Q: What does r2SCAN meta-GGA give for Mo on C's site in C (Fd-3m)?
A: The Bader charge of the Mo atom in charge state +2 is 1.66 e, the Bader charge of the Mo atom in charge state +1 is 1.52 e, the Bader charge of the Mo atom in charge state 0 is 1.31 e and the Bader charge of the Mo atom in charge state -1 is 1.05 e.

Task: estimate the r2SCAN meta-GGA result for Mo at an interstitial site in sphalerite ZnSe.
Answer: Bader charge of the Mo atom in charge state +3 1.15 e, Bader charge of the Mo atom in charge state +2 0.91 e, Bader charge of the Mo atom in charge state +1 0.67 e and Bader charge of the Mo atom in charge state 0 0.45 e

Task: estimate the r2SCAN meta-GGA result for a substitutional Mo impurity at the Y site in Al3YN4 (Cm, monoclinic) (chemically ordered alloy).
Answer: Bader charge of the Mo atom in charge state +3 2.25 e, Bader charge of the Mo atom in charge state +2 2.01 e and Bader charge of the Mo atom in charge state +1 1.75 e

Q: What does r2SCAN meta-GGA give for a substitutional Mo impurity at the Cu site in cuprite (Cu2O) (remark: this charge state isn't settled)?
A: The Bader charge of the Mo atom in charge state +2 is 1.21 e.

Q: What does r2SCAN meta-GGA give for a substitutional Mo impurity at the Dy site in C-type Dy2O3 (at the 8a Wyckoff position with 6 O nearest neighbours, average distance 2.28 Å)?
A: The Bader charge of the Mo atom in charge state +3 is 2.89 e, the Bader charge of the Mo atom in charge state +2 is 2.60 e, the Bader charge of the Mo atom in charge state +1 is 2.27 e, the Bader charge of the Mo atom in charge state 0 is 1.87 e and the Bader charge of the Mo atom in charge state -1 is 1.45 e.

Task: estimate the r2SCAN meta-GGA result for Mo on Ti's site in tetragonal PbTiO3 (P4mm).
Answer: Bader charge of the Mo atom in charge state +2 2.84 e, Bader charge of the Mo atom in charge state +1 2.59 e and Bader charge of the Mo atom in charge state 0 2.35 e